First-principles data

compound  space group  system  theory  remark  defect formation energy [eV]
CrH6Sc2  Fm-3m  neutral vacancy on the H sublattice, pure-element reservoirs, 36-atom supercell  r²SCAN  -  1.54
Al5In2Sb7  I-4m2  neutral vacancy on the Sb sublattice (site 4 of 4), pure-element reservoirs, 28-atom supercell  HSE06  doubtful: it includes the strain energy of another functional's geometry  3.43
Ca2GaIr2Si  P4mm  neutral Ir antisite on the Ca site (8-fold site), pure-element reservoirs, 24-atom supercell  r²SCAN+SOC  -  2.78
C3Hf2Mo2  P-1  neutral vacancy on the C sublattice (next to 4 Hf and 2 Mo), pure-element reservoirs, 35-atom supercell  PET-MAD-S 1.6 (machine-learned potential)  -  1.64
platinum disulfide  -  neutral Pt antisite on the S site in a sheet, 36-atom supercell, S-rich conditions  GGA-PBEsol  -  3.59
Cl3RhTe6  R-3c  neutral Te interstitial, pure-element reservoirs, 40-atom supercell  r²SCAN+rVV10  -  1.12
Al2GaP3  P3m1  neutral vacancy on the P sublattice (next to 4 Al), pure-element reservoirs, 24-atom supercell  r²SCAN  -  4.53
Au6Ga2Sr  C2/m  neutral Au antisite on the Sr site, pure-element reservoirs, 36-atom supercell  GGA-PBEsol  -  3.64
inverse spinel nickel ferrite  Imma  neutral vacancy on the O sublattice (next to 2 Fe and 2 Ni), pure-element reservoirs, 28-atom supercell  GGA-PBEsol  doubtful  3.54
FeLaO6Ti2  R3  neutral Fe antisite on the La site, pure-element reservoirs, 40-atom supercell  GGA-PBEsol  -  5.51
HfZrS3Te  P2/m  neutral S-on-Te antisite, 24-atom cell, from the pure elements  SOGGA  doubtful: it includes the strain energy of another functional's geometry  -1.12
Au2InZr3  P4/mmm  neutral vacancy on the In sublattice, pure-element reservoirs, 24-atom supercell  r²SCAN  -  2.87
AlAu2Y3  P4/mmm  neutral interstitial B, pure-element reservoirs, 24-atom supercell  HSE06  doubtful: it includes the strain energy of another functional's geometry  0.98
BaMg2S3  Immm  neutral vacancy on the Ba sublattice, pure-element reservoirs, 30-atom supercell  GGA-PBEsol  doubtful  7.02
Ca2GaZn7  P-4m2  neutral Ga interstitial, pure-element reservoirs, 30-atom supercell  PET-MAD-S 1.6 (machine-learned potential)  -  1.22
ordered MoS0.25Se0.5Te1.25  Cm  neutral vacancy on the Mo sublattice (site 3 of 4), pure-element reservoirs, 24-atom supercell  LDA  doubtful: it includes the strain energy of another functional's geometry  3.75
ordered HfPtSe2.5Te1.5  Pm  neutral vacancy on the Pt sublattice (next to 3 Se and 3 Te), pure-element reservoirs, 24-atom supercell  rVV10  -  1.94
AuCuIn4  P4/mmm  neutral vacancy on the Au sublattice, pure-element reservoirs, 24-atom supercell  HSE06  doubtful: it includes the strain energy of another functional's geometry  1.23
AlCr3Hf2  R-3m  neutral Al antisite on the Hf site, pure-element reservoirs, 24-atom supercell  SCAN  doubtful: it includes the strain energy of another functional's geometry  0.41
potassium indium tungstate  P-3m1  neutral O interstitial, pure-element reservoirs, 36-atom supercell  GGA-PBEsol  -  0.84
S4Se4Sn3W  R3m  neutral vacancy on the S sublattice (next to 3 Sn), pure-element reservoirs, 48-atom supercell  PET-OMat-S (machine-learned potential)  -  0.00
AsBiSr  Cmcm  neutral vacancy on the Sr sublattice, pure-element reservoirs, 30-atom supercell  PET-OMAD-S (machine-learned potential)  -  3.33
ordered Hf0.6Zr0.4N  Cm  neutral vacancy on the Zr sublattice (site 2 of 2), pure-element reservoirs, 30-atom supercell  r²SCAN  doubtful: it includes the strain energy of another functional's geometry  3.09
GaIr7  Fm-3m  neutral Ir antisite on the Ga site, 32-atom supercell, Ga-rich conditions  r²SCAN  -  0.71